Sc3Pd2Ga4 (space group P-6); PET-OMAD-S (machine-learned potential); ΔEf -0.82 eV atom⁻¹
Fe2CoPt3 (space group Cmmm), at 20 GPa; DFT-r2SCAN; average volume per atom 12.8 Å³/atom